Calculated properties

According to DFT (LDA), the (11-20) surface of FeCoNi [P3m1] (6.1 Å film) (remark: doubtful: it includes the strain energy of another functional's geometry) has a surface energy σ of 3.3 J/m^2.

According to SevenNet-0 (machine-learned potential), Na$_{4}$IrO$_{4}$(001) [I4/m] (thickness t = 4.8 Å) has a surface energy σ of 0.4 J/m^2.

At the PET-MAD-S 1.6+D3(BJ) (machine-learned potential) level, β-AlGaO$_{3}$(100) [C2/m] (thickness t = 11.8 Å) shows a surface energy σ of 1.0 J/m^2.

According to DFT-PBE, lanthanum yttrium oxide(11-20) [P3m1] (thickness t = 3.8 Å) has a surface energy σ of 0.9 J/m^2.

At the DFT-r2SCAN level, phenacite-type germanium nitride(0001) (thickness t = 6.2 Å) shows a surface energy σ of 2.2 J/m^2.

According to DFT-PBE, TiCd(100) [P4/nmm] (thickness t = 8.6 Å) (remark: doubtful: it includes the strain energy of another functional's geometry) has a surface energy σ of 1.1 J/m^2.

According to DFT-PBEsol, TiCrP(10-10) [P-62m] (thickness t = 22.0 Å) (remark: doubtful) has a surface energy σ of 2.9 J/m^2.

According to DFT-PBE, C49 hafnium disilicide(001) (thickness t = 3.7 Å) has a surface energy σ of 1.6 J/m^2.

According to PET-OMat-S (machine-learned potential), D019 MoCo$_{3}$(10-10) (thickness t = 4.4 Å) has a surface energy σ of 2.7 J/m^2.

At the MACE-MPA-0 (machine-learned potential) level, ScCu$_{2}$InO$_{4}$(11-20) [P-3m1] (thickness t = 4.8 Å) shows a surface energy σ of 1.0 J/m^2.

At the DFT-r2SCAN level, Fe$_{2}$Co(010) [Fmmm] (thickness t = 9.9 Å) (remark: doubtful: it includes the strain energy of another functional's geometry) shows a surface energy σ of 2.6 J/m^2.

According to DFT (LDA), copper(111) (thickness t = 4.1 Å) (remark: doubtful: it includes the strain energy of another functional's geometry) has a surface energy σ of 1.8 J/m^2. Experimentally, Cu (fcc, Fm-3m) has a mean surface energy of 1.7 J/m².

According to DFT (LDA), Li$_{5}$TlIn(11-20) [R3m] (thickness t = 4.6 Å) has a surface energy σ of 0.7 J/m^2.

According to PBE+D3(BJ), Si$_{2}$CGe(11-20) [P3m1] (thickness t = 6.9 Å) (remark: doubtful: it includes the strain energy of another functional's geometry) has a surface energy σ of 0.6 J/m^2.

At the DFT-PBE level, IrCuAl$_{2}$(110) [Cmme] (thickness t = 10.8 Å) shows a surface energy σ of 1.6 J/m^2.

According to DFT-PBEsol, the (001) surface of Mg2Zn [C2/m] (21.3 Å film) has a surface energy σ of 0.8 J/m^2.

At the optB88-vdW level, CrB-type calcium monosilicide(001) (thickness t = 9.7 Å) (remark: doubtful: it includes the strain energy of another functional's geometry) shows a surface energy σ of 0.9 J/m^2.

According to EAM (force field), palladium(001) (thickness t = 7.7 Å) has a surface energy σ of 1.4 J/m^2. In the lab, Pd (fcc, Fm-3m) shows a mean surface energy of 2.1 J/m².

According to DFT (LDA), sodium nitrite(010) [Imm2] (thickness t = 10.8 Å) has a surface energy σ of 0.5 J/m^2.

According to rSCAN, ordered W$_{0.25}$Mo$_{0.75}$(0001) [R-3m] (thickness t = 5.4 Å) (remark: doubtful: it includes the strain energy of another functional's geometry) has a surface energy σ of 3.4 J/m^2.

At the EAM (force field) level, L10 PdNi(110) [P4/mmm] (thickness t = 9.4 Å) shows a surface energy σ of 1.6 J/m^2.

At the PET-OMAD-S (machine-learned potential) level, the (100) surface of Ga2Al3AsSb4 [Imm2] (6.5 Å film) shows a surface energy σ of 0.6 J/m^2.

According to DFT-PBEsol, ZrTaC$_{2}$(110) [P4/mmm] (thickness t = 9.1 Å) has a surface energy σ of 1.6 J/m^2.

According to DFT-PBE, ordered In$_{0.5}$Ga$_{0.25}$Al$_{0.25}$Sb(11-20) [R3m] (thickness t = 4.6 Å) has a surface energy σ of 0.3 J/m^2.

At the PBE+D3 level, the (10-10) surface of wurtzite InP [P63mc] (10.7 Å film) shows a surface energy σ of 0.7 J/m^2. In the lab, InP (F-43m) shows a surface energy of 0.86 J/m² ((110) face, fracture surface energy).

At the DFT-PBE level, In$_{2}$AlAs$_{3}$(100) [I-4m2] (thickness t = 6.4 Å) shows a surface energy σ of 0.6 J/m^2.

At the PET-OMat-S (machine-learned potential) level, ReFe$_{3}$(10-11) [P6$_{3}$/mmc] (thickness t = 8.8 Å) shows a surface energy σ of 3.2 J/m^2.

At the PET-OMAD-S+D3(BJ) (machine-learned potential) level, ordered In$_{0.2}$Al$_{0.8}$P(11-20) [R3m] (thickness t = 5.9 Å) shows a surface energy σ of 1.2 J/m^2.

According to DFT-PBE, silver perrhenate scheelite(001) (thickness t = 5.8 Å) has a surface energy σ of 0.1 J/m^2.

At the DFT-PBEsol level, 2H-aluminum phosphide(11-20) (thickness t = 9.7 Å) shows a surface energy σ of 0.9 J/m^2.

According to DFT-r2SCAN, CoCuAl(110) [F-43m] (thickness t = 3.9 Å) (remark: doubtful: it includes the strain energy of another functional's geometry) has a surface energy σ of 1.3 J/m^2.

At the DFT-PBE level, KHgSb(11-20) [P6$_{3}$/mmc] (thickness t = 4.8 Å) shows a surface energy σ of 0.3 J/m^2.